DFT results

- monoclinic PtCu3Zn [C2/m, No. 12]: DFT (r2SCAN) volume 12.7 Å³ per atom
- tetragonal RuPdPt4 [P4/mmm, No. 123]: DFT (r2SCAN) volume 14.9 Å³ per atom